First-principles data

[DFT (r2SCAN)] ordered NaMg0.5Zn0.5BN2 in C222, No. 21: formation energy from the elements = -0.62 eV atom⁻¹
[r2SCAN+rVV10] Sb2BiPTe2Se4 in Cm, No. 8 (remark: doubtful: it includes the strain energy of another functional's geometry): formation energy from the elements = -0.18 eV atom⁻¹
[SevenNet-0 (machine-learned potential)] Sc4AsS4 in I4/m, No. 87: formation energy from the elements = -1.81 eV atom⁻¹
[PET-OMat-S (machine-learned potential)] Zr3GaN in Cmcm, No. 63: formation energy from the elements = -1.10 eV atom⁻¹
[r2SCAN+rVV10] YAgS2 in P-421m: formation energy from the elements = -1.63 eV atom⁻¹
[PET-OMat-S (machine-learned potential)] LaCaNiCu in Amm2, No. 38: formation energy from the elements = -0.22 eV atom⁻¹
[TPSS] RhNi2Mg3 in P4/mmm, No. 123 (remark: doubtful: it includes the strain energy of another functional's geometry): formation energy from the elements = -0.21 eV atom⁻¹
[DFT (PBEsol)] ordered Ga1.5Al0.5NP in Cm, No. 8: formation energy from the elements = -0.41 eV atom⁻¹
[DFT (PBEsol)] LaSeO in I4/mmm, No. 139: formation energy from the elements = -2.63 eV atom⁻¹
[hybrid DFT (HSE06)] HgGa4P4Te in R3m: formation energy from the elements = -0.37 eV atom⁻¹
[r2SCAN-L] Cu2NiPt in P4/mmm, No. 123: formation energy from the elements = -0.07 eV atom⁻¹
[DFT (r2SCAN)] Bi2Sb4O8S in P-1, No. 2: formation energy from the elements = -1.22 eV atom⁻¹